| crystal | system | method | remark | result |
|---|---|---|---|---|
| reaction Rh(CH3C(O)CHC(CH2)O)(acac)2* → Rh(acac)2* + CH3C(O)CHC(CH2)O* on Rh(111) | acac: acetylacetonate | harmonic transition-state theory on RPBE//rev-vdW-DF2 | - | lg(k_fwd/s⁻¹) at 200 °C 8.7; lg(k_fwd/s⁻¹) at 300 °C 9.8; lg(k_fwd/s⁻¹) at 400 °C 10.5; log10(k_rev/s⁻¹) at 300 °C, per site at unit coverages 1.7 |
| reaction Mo((CH3)3CN)2(CH3NCH2)(N(CH3)2)* → Mo((CH3)3CN)2(N(CH3)2)* + CH3NCH2* on Mo(111) | - | harmonic transition-state theory on rev-vdW-DF2 | this method missed its lab check on barriers; the barrier may be too low, as DFT didn't follow the whole path | lg(k_fwd/s⁻¹) at 200 °C 10.7; lg(k_fwd/s⁻¹) at 300 °C 11.0; lg(k_fwd/s⁻¹) at 400 °C 11.2; log10(k_rev/s⁻¹) at 300 °C, per site at unit coverages -1.1 |
| dissociation step C2_ads → 2 C_ads on Ir(111) | - | harmonic transition-state theory on r²SCAN+rVV10//rev-vdW-DF2 | the same calculation in rev-vdW-DF2 missed its lab check on barriers | lg(k_fwd/s⁻¹) at 200 °C 2.8; lg(k_fwd/s⁻¹) at 300 °C 4.5; lg(k_fwd/s⁻¹) at 400 °C 5.8; log10(k_rev/s⁻¹) at 300 °C, per site at unit coverages -4.5 |
| reaction Ru(C2H5)Cp(CO)2* → Ru(C2H5)Cp(CO)* + CO* on Ru(0001) precovered with 5.0 C2H5 per nm² | 1.59 nm² cell | harmonic transition-state theory on RPBE//rev-vdW-DF2 | the layer rearranges into a higher form than its reference, and a lower one may exist; the search may have missed a lower arrangement of the layer; may be too fast, as any rise to the separated fragments isn't counted; the reactant is unbound in this method, so this means little | lg(k_fwd/s⁻¹) at 200 °C 7.7; lg(k_fwd/s⁻¹) at 300 °C 8.7; lg(k_fwd/s⁻¹) at 400 °C 9.4 |
| CHCHCHCHC* → CCHCHCHC* + H* on the Si-terminated (10-11) surface of hexagonal MoSi2 | - | harmonic transition-state theory on RPBE//rev-vdW-DF2 | - | lg(k_fwd/s⁻¹) at 200 °C -4.4; lg(k_fwd/s⁻¹) at 300 °C -1.2; lg(k_fwd/s⁻¹) at 400 °C 1.0; log10(k_rev/s⁻¹) at 300 °C, per site at unit coverages 0.2 |
| loss of SiI from cyclo[C(CH2CH3)(SiI)CHCHCHCH](a) to give EtCp(a) + SiI(a) on NiSi2 (Si-terminated (111) surface) | - | harmonic transition-state theory on optB88-vdW//rev-vdW-DF2 | the same calculation in rev-vdW-DF2 missed its lab check on barriers | lg(k_fwd/s⁻¹) at 200 °C 6.9; lg(k_fwd/s⁻¹) at 300 °C 8.1; lg(k_fwd/s⁻¹) at 400 °C 9.0; log10(k_rev/s⁻¹) at 300 °C, per site at unit coverages 7.2 |
| cyclo[CH2CH2CH2CHCH]* → cyclo[CH2CH2CHCHCH]* + H* on Si-terminated C54-TiSi2(111) | - | harmonic transition-state theory on r²SCAN+rVV10//rev-vdW-DF2 | the same calculation in rev-vdW-DF2 missed its lab check on barriers | lg(k_fwd/s⁻¹) at 200 °C 3.5; lg(k_fwd/s⁻¹) at 300 °C 5.3; lg(k_fwd/s⁻¹) at 400 °C 6.5; log10(k_rev/s⁻¹) at 300 °C, per site at unit coverages 7.4; log10 of the reactive sticking probability at 300 °C -5.5 |
| carbon-depositing step CCCCC* → CCCC* + C* on mixed aluminum/scandium-terminated Al3Sc(111) | - | harmonic transition-state theory on r²SCAN+rVV10//rev-vdW-DF2 | the same calculation in rev-vdW-DF2 missed its lab check on barriers | lg(k_fwd/s⁻¹) at 200 °C -2.6; lg(k_fwd/s⁻¹) at 300 °C 0.2; lg(k_fwd/s⁻¹) at 400 °C 2.1 |